Task: estimate the LDA result for the (11-20) Al<sub>3</sub>AgNi surface [R3m] (slab thickness = 8.5 Å).
Answer: density of states within about 0.2 eV of the Fermi energy 0.501 states/eV per atom

Q: What does HISS+SOC give for the (110) L21 InPd<sub>2</sub>Ti surface (slab thickness = 4.5 Å)?
A: The computed bandgap is 0.00 eV.

Task: estimate the HSE06+D3 result for La<sub>4</sub>HF<sub>3</sub>Cl<sub>8</sub> [Imm2].
Answer: ΔH<sub>mix</sub> relative to LaHCl<sub>2</sub> (P63/mmc) and LaFCl<sub>2</sub> (P63/mmc) 2.425 meV atom⁻¹

Task: estimate the PBEsol result for vanadium on the nickel site in L12 FeNi<sub>3</sub> (substitution level 1/24) (remark: doubtful).
Answer: density of states within about 0.4 eV of the Fermi energy 0.903 states/eV per atom, degree of spin polarisation around E<sub>F</sub> -53.81 %, total spin moment per cell 34.62 μ_B and highest spin magnetic moment among all atomic sites 2.853 μ_B

Q: What does r2SCAN give for iodine on the tellurium site (site 1 of 2) in Bi<sub>3</sub>Sc<sub>8</sub>AsTe<sub>4</sub> [R-3m] (substitution level 1/8)?
A: The cell parameter a is 8.351 angstrom, the c is 20.49 angstrom, the mean dopant-site bond length (CN = 6) is 3.335 angstrom and the per-atom volume change ΔV/V<sub>0</sub> is 0.906 %.

Q: What does r2SCAN give for a neutral vacant gold site (next to 10 Au and 2 Pt) in Au<sub>7</sub>Pt [Fm-3m] (Au-rich limit, 32-atom supercell)?
A: The E<sub>form</sub> is 0.67 eV.

Task: estimate the r2SCAN result for a neutral vacant fluorine site in CrCaF<sub>6</sub> [R-3] (32-atom simulation cell).
Answer: total spin moment per cell 9 μ_B and highest spin magnetic moment among all atomic sites 2.228 μ_B

Task: estimate the PBEsol result for Cu<sub>8</sub>AgNiPt<sub>2</sub> [P2/m].
Answer: density of states within about 0.4 eV of the Fermi energy 0.585 states/eV per atom

Q: What does HSE12s give for lead on the arsenic site in Ru<sub>2</sub>BaAsP [I4mm] (substitution level 1/5)?
A: The density of states within about 0.4 eV of the Fermi energy is 0.272 states/eV per atom.

Task: estimate the PBEsol result for In<sub>2</sub>ScCu<sub>3</sub>O<sub>6</sub> [C2/m].
Answer: bulk modulus B 137 GPa

Q: What does r2SCAN give for ZnCuNiZr [F-43m]?
A: The density of states within about 0.4 eV of the Fermi energy is 0.654 states/eV per atom.

Q: What does HSE06 give for the (100) Al<sub>5</sub>ZrSc<sub>2</sub> surface [I4/mmm] (slab thickness = 6.1 Å) (remark: doubtful: it includes the strain energy of another functional's geometry)?
A: The surface energy is 1.46 J/m^2.

Task: estimate the PBEsol result for the (11-20) In<sub>4</sub>P<sub>2</sub>AsSb surface [P3m1] (slab thickness = 6.4 Å).
Answer: surface energy 0.50 J/m^2

Task: estimate the PBEsol result for the (11-20) Al<sub>3</sub>Co surface [P-3m1] (slab thickness = 8.4 Å).
Answer: WF 4.06 eV

Q: What does HSEsol give for the (100) Al<sub>4</sub>GaAsSb<sub>4</sub> surface [Imm2] (slab thickness = 4.3 Å) (remark: doubtful: it includes the strain energy of another functional's geometry)?
A: The surface energy is 0.57 J/m^2.

Task: estimate the vdW-DF3-opt1 result for the (101) Sr<sub>4</sub>Ba<sub>3</sub> surface [I4/mmm] (slab thickness = 9.5 Å) (remark: doubtful: it includes the strain energy of another functional's geometry).
Answer: surface energy 0.42 J/m^2